{"formula": "rocksalt scandium arsenide", "xc": "r²SCAN with spin-orbit coupling", "E_inv (r2SCAN, negative for inverted bands) [eV]": 0.24}
{"formula": "Pb6S5", "sg": "C2/m", "xc": "r²SCAN with spin-orbit coupling", "E_inv (r2SCAN, negative for inverted bands) [eV]": -0.33}
{"formula": "chalcopyrite MgSnAs2", "sg": "I-42d", "xc": "r²SCAN with spin-orbit coupling", "E_inv (r2SCAN, negative for inverted bands) [eV]": 0.97}
{"formula": "Lu₃Au₃Bi₄", "sg": "I4̄3d, #220", "xc": "r²SCAN with spin-orbit coupling", "E_inv (r2SCAN, negative for inverted bands) [eV]": 0.36}
{"formula": "bismuth diselenide", "sg": "C2/m, #12", "xc": "r²SCAN with spin-orbit coupling", "E_inv (r2SCAN, negative for inverted bands) [eV]": 0.67}
{"formula": "Ga8SbAs7", "sg": "F-43m", "xc": "r²SCAN with spin-orbit coupling", "E_inv (r2SCAN, negative for inverted bands) [eV]": 0.48}